Ba6SrIn2 (C2/m) / r²SCAN / elastic tensor component C11 23.0 GPa / elastic tensor component C12 8.3 GPa / elastic tensor component C13 4.7 GPa / elastic tensor component C22 22.4 GPa / elastic tensor component C23 6.9 GPa / elastic tensor component C33 23.3 GPa